DFT results

At the r2SCAN, for the best-conducting or the mean polarisation level, Y3CaO2N2 (I4/mmm) shows a ħω_p of the lowest plasmon (most conductive polarisation or polarisation average) of 2.00 eV.

According to r2SCAN+rVV10, for the best-conducting or the mean polarisation, Pd4Mg4LiGeSb3 (Pmm2) (remark: above a zero of ε1 at 1.87 eV that is too damped to count) has a ħω_p of the lowest plasmon (most conductive polarisation or polarisation average) of 14.67 eV.

At the r2SCAN+rVV10, for the best-conducting or the mean polarisation level, Sr3NdO4 (P2/c) shows a ħω_p of the lowest plasmon (most conductive polarisation or polarisation average) of 2.11 eV.

At the r2SCAN, for the best-conducting or the mean polarisation level, TiMoRe2 intermetallic (P4/mmm) (remark: above a zero of ε1 at 0.78 eV that is too damped to count) shows a ħω_p of the lowest plasmon (most conductive polarisation or polarisation average) of 15.45 eV.

According to r2SCAN, for the best-conducting or the mean polarisation, Na9Cr5O10 (P-3m1) (wavelength: 633, thickness: 10) has a ħω_p of the lowest plasmon (most conductive polarisation or polarisation average) of 2.11 eV and a photon energy for an interband contribution of 1 to the imaginary permittivity (light polarized along the best-conducting direction or polarization-averaged) of 0.54 eV.

According to r2SCAN, for the best-conducting or the mean polarisation, the cobalt titanium nitride Co3Ti15N11 (P4/mmm) (remark: above a zero of ε1 at 2.24 eV that is too damped to count) has a ħω_p of the lowest plasmon (most conductive polarisation or polarisation average) of 12.61 eV.

According to PBEsol, for the best-conducting or the mean polarisation, the lithium calcium lanthanum telluride Li12Ca2La2Te3 (P4/nmm) (wavelength: 800, thickness: 10) has a ħω_p of the lowest plasmon (most conductive polarisation or polarisation average) of 2.54 eV.

At the r2SCAN, for the best-conducting or the mean polarisation level, the magnesium titanium nitride Mg2Ti8N11 (P-1) (remark: above a zero of ε1 at 1.40 eV that is too damped to count) shows a ħω_p of the lowest plasmon (most conductive polarisation or polarisation average) of 11.73 eV.

According to r2SCAN, for the best-conducting or the mean polarisation, the zirconium nitride Zr5N6 (C2/m) has a ħω_p of the lowest plasmon (most conductive polarisation or polarisation average) of 1.95 eV.

According to r2SCAN+rVV10, for the best-conducting or the mean polarisation, La8Mg2P3S6 (P-3m1) (remark: above a zero of ε1 at 1.50 eV that is too damped to count) has a ħω_p of the lowest plasmon (most conductive polarisation or polarisation average) of 12.32 eV.

At the r2SCAN, for the best-conducting or the mean polarisation level, the lithium zinc silicide Li5ZnSi2 (I-42d) shows a ħω_p of the lowest plasmon (most conductive polarisation or polarisation average) of 1.64 eV.

According to r2SCAN, for the best-conducting or the mean polarisation, Mg2InGa4 (Imm2) has a ħω_p of the lowest plasmon (most conductive polarisation or polarisation average) of 13.08 eV.